Simulation summary

r²SCAN predicts that P substituting for O (P_O) in ordered PbZr0.5Ti0.5O3 (R3m) (on the 9b site with 1 Zr + 1 Ti + 1 Pb neighbours at a mean 2.19 Å) has a Bader charge of the P atom (defect charge +7) of 3.83 e.